Calculated properties

Task: estimate the transition-state theory on HSE06-D3(BJ)//r2SCAN+rVV10 result for the reaction PH3(g) + H* → PH2* + H2(g) (exchange with a surface group; the two bonds swap partners) at a surface Si atom on H-covered Si(001)-2×1, with one C atom just under the site (2.36 nm² cell) (remark: not checked against measurements).
Answer: log10 r (r in s⁻¹ per free site), from the gas phase at 1 Torr and 400 °C -10.0, log10 r (r in s⁻¹ per free site), from the gas phase at 1 Torr and 600 °C -7.0, log10 r (r in s⁻¹ per free site), from the gas phase at 1 Torr and 800 °C -5.1, log10 r (r in s⁻¹ per free site), from the gas phase at 1 Torr and 1000 °C -3.7, base-10 logarithm of the rate constant (s⁻¹) at 400 °C, with the adsorbed state as the initial state -2.6 and base-10 logarithm of the rate constant (s⁻¹) at 600 °C, with the adsorbed state as the initial state 0.6